Simulation summary

At the dielectric-dependent r2SCAN hybrid on r2SCAN geometries level, Ni substituting for Si at the C-core vacancy-type Frank partial dislocation in C1 Si1 [P63mc] (4H, 1/4[0001] Burgers vector, ⟨11-20⟩ line, (0001) fault, lowest core configuration found, one defect per 12.3 Å of dislocation line) (remark: the same calculation in r2SCAN missed its lab check in Si; the core shifts or is rebuilt, so it depends on the defects' spacing) shows a binding energy to the dislocation (positive = attractive) for a mid-gap Fermi level, charge state 0 at the core and -1 in the bulk of 1.79 eV. According to r2SCAN, Cd on Si's site at the 90° Shockley partial in Si [Fd-3m] (Burgers vector 1/6⟨112⟩, line along ⟨110⟩, glide plane (111), core structure: glide set, with the single-period reconstruction, one defect per 15.4 Å of line) (remark: this method missed its lab check) has a binding energy to the dislocation (positive = attractive) for a mid-gap Fermi level, charge state 0 at the core and -1 in the bulk of 1.29 eV, a defect–dislocation binding energy for q = 0, positive for attraction of 1.38 eV, a defect–dislocation binding energy for q = -1, positive for attraction of 1.07 eV and a defect–dislocation binding energy for q = -2, positive for attraction of 0.99 eV. At the r2SCAN level, interstitial Na at the core of the pure screw threading dislocation with b = [0001] in Ga1 N1 [P63mc] (b = [0001], u = [0001], lowest-energy core of those found, linear defect density 1/(10.4 Å)) (remark: this method missed its lab check in Si) shows a defect–dislocation binding energy for q = +1, positive for attraction of 1.66 eV. According to r2SCAN, undissociated screw dislocation with interstitial H at its core, in As1 Ga1 [F-43m] (Burgers vector 1/2⟨110⟩, line along ⟨110⟩, core structure: glide set, reconstructed with a double period, one defect per 16.0 Å of line) (remark: this method missed its lab check in Si) has a defect–dislocation interaction energy, attraction counted as positive, Fermi energy 0.14 eV above the valence band edge of 1.35 eV and a defect–dislocation interaction energy, attraction counted as positive, Fermi energy 0.79 eV above the valence band edge of 1.56 eV. At the r2SCAN level, interstitial H at the As core of the 30° Shockley partial in AlAs [F-43m] (Burgers vector 1/6⟨112⟩, line along ⟨110⟩, glide plane (111), core structure: glide set, with its core atoms paired along the line, one defect per 16.1 Å of line) (remark: this method missed its lab check in Si; includes the potential of a charged line, which depends on the cell) shows a defect–dislocation binding energy for q = -1, positive for attraction of 1.45 eV and a defect–dislocation binding energy for q = +1, positive for attraction of 0.14 eV. According to HSE06 on r2SCAN geometries, substitutional S on the P site at the P-core 90° Shockley partial in In1 P1 [F-43m] (Burgers vector 1/6⟨112⟩, line along ⟨110⟩, glide plane (111), core structure: glide set, with the double-period reconstruction, one defect per 16.7 Å of line) (remark: the same calculation in r2SCAN missed its lab check in Si; only the best place tried, as it's hardly bound or is repelled; includes the potential of a charged line, which depends on the cell) has a defect–dislocation binding energy for q = +1, positive for attraction of -0.01 eV. According to r2SCAN, Li_i at the Ga-terminated core of the 90° Shockley partial in Ga1 P1 [F-43m] (Burgers vector 1/6⟨112⟩, line along ⟨110⟩, glide plane (111), core structure: glide set, with the double-period reconstruction, one defect per 15.4 Å of line) (remark: this method missed its lab check in Si; includes the potential of a charged line, which depends on the cell) has a defect–dislocation binding energy for q = +1, positive for attraction of 0.69 eV.